* β-phase Si3N4(0001) with NH2 at 6.0 and NH at 6.0 per nm², following replacement of 6.0 NH2 per nm² with Cl, one impact of a neutral 50 eV Ar atom, along the normal, straight-in line passing 0.08 Å from H (z = +0.7 Å) and 0.49 Å from N (z = −0.1 Å), z from the top, slab at 0 K, when the projectile feels its largest force: RPBE on r2SCAN geometries (remark: not checked against measurements; one trajectory, not a mean) P.E. w.r.t. the resting slab and a non-interacting projectile 18.73 eV